{"formula": "RaAl2Se4", "sg": "I422, #97", "xc": "DD-RSH-CAM with spin-orbit coupling", "calculated band gap [eV]": 4.76}